[AM05] Ni5GaSe8 (I-4m2), N substituting for Se (next to 1 Ga and 3 Ni), 1 in 16: density of states within about 0.4 eV of the Fermi level = 0.624 states/eV per atom
[HSE06] ordered Mg₀.₅Zn₁.₅LaIn₂ (#115), neutral zinc on the indium site (site 1 of 3), simulation box of 30 atoms: density of states within about 0.4 eV of the Fermi level = 0.295 states/eV per atom
[HSE12s] WAl5 (P6322), Mg substituting for W, 1 in 8: density of states within about 0.4 eV of the Fermi level = 0.221 states/eV per atom
[optB88-vdW] Hf5Si3 (P63/mcm), W substituting for Si, 1 in 12: density of states within about 0.4 eV of the Fermi level = 0.564 states/eV per atom
[HSE06] InLa₅Te₄ (#87), neutral interstitial indium, simulation box of 30 atoms: density of states within about 0.4 eV of the Fermi level = 0.412 states/eV per atom
[HSE12] Ni₁₂Ca₂P₇ (#174), sulfur replacing phosphorus (9-fold site), on 1 of 14 sublattice sites: density of states within about 0.4 eV of the Fermi level = 0.322 states/eV per atom
[vdW-DF-cx] Zn₃AuBa₂ (#69), copper replacing gold, on 1 of 4 sublattice sites (remark: doubtful: it relaxed to a cell whose proportions differ from the given one's by over 8%): density of states within about 0.4 eV of the Fermi level = 0.627 states/eV per atom
[TM] Al₂Ga₄Ca₃ (#12), neutral oxygen in an interstitial position, simulation box of 27 atoms: density of states within about 0.4 eV of the Fermi level = 0.314 states/eV per atom
[r2SCAN] Zn₂Rh₂Sr (#69), indium replacing zinc (5-fold site), on 1 of 12 sublattice sites: density of states within about 0.4 eV of the Fermi level = 0.539 states/eV per atom
[r2SCAN] Cu₄AuHf (#216): density of states within about 0.4 eV of the Fermi level = 0.406 states/eV per atom
[r2SCAN] SnGe₁₁ (#6), neutral oxygen in an interstitial position, simulation box of 24 atoms: density of states within about 0.4 eV of the Fermi level = 0.035 states/eV per atom
[PBEsol] Ga₂AuRhSr (#67): density of states within about 0.4 eV of the Fermi level = 0.398 states/eV per atom
[PBEsol] CaScPt2Al (I-4m2), neutral H interstitial, 25-atom cell: density of states within about 0.4 eV of the Fermi level = 0.538 states/eV per atom
[r2SCAN-L] TaMoCN (P-3m1), P substituting for C, 1 in 8: density of states within about 0.4 eV of the Fermi level = 0.341 states/eV per atom
[HSE06] LaCoRhPt3 (Imma) (remark: not the ground state): density of states within about 0.4 eV of the Fermi level = 0.407 states/eV per atom, spin polarisation near the Fermi level = -3.48 %, largest spin moment on one atom = 2.504 μB, energy of mixing from LaRh2Pt3 and LaCo2Pt3 in the Cmmm structure = -19.48 meV/atom
[GFN1-xTB (tight binding)] ordered NbMo₀.₅W₀.₅S₃Se (#1): density of states within about 0.4 eV of the Fermi level = 0.613 states/eV per atom, energy of mixing from NbMoS3Se and NbWS3Se in the Cm structure = -1.260 meV/atom
[HSE06] orthorhombic CuSrO₂, antimony replacing copper, on 1 of 8 sublattice sites: density of states within about 0.4 eV of the Fermi level = 0.141 states/eV per atom
[PBEsol] IrZr₆Sb₂ (#157), neutral antimony vacancy, simulation box of 27 atoms: density of states within about 0.4 eV of the Fermi level = 0.946 states/eV per atom
[r2SCAN] Ni3Si (Pm-3m), Au substituting for Si, 1 in 8: density of states within about 0.4 eV of the Fermi level = 0.825 states/eV per atom
[HSE06] L12 AgPt₃, gallium replacing platinum, doped with 16.7% gallium: density of states within about 0.4 eV of the Fermi level = 0.434 states/eV per atom
[vdW-DF-cx] CaPt2In7 (I4/mmm): density of states within about 0.4 eV of the Fermi level = 0.358 states/eV per atom
[PBEsol] AlB2-type molybdenum diboride, yttrium replacing molybdenum, on 1 of 8 sublattice sites: density of states within about 0.4 eV of the Fermi level = 0.432 states/eV per atom
[HSE06] Nb2CuZn3 (P63/mmc), neutral Nb vacancy, 36-atom cell: density of states within about 0.4 eV of the Fermi level = 0.477 states/eV per atom
[HSE06] Al₅Ni₂Ti (#10): density of states within about 0.4 eV of the Fermi level = 0.412 states/eV per atom